| crystal | case | theory | remark | bond dissociation energy (BDE) at 0 K [eV] |
|---|---|---|---|---|
| gas-phase dissociation Fe(acac) → Fe + acac | acac: acetylacetonato | r2SCAN-D4//ωB97X-D3(BJ) | not checked against measurements; a ground state's spin is unsure | 3.80 |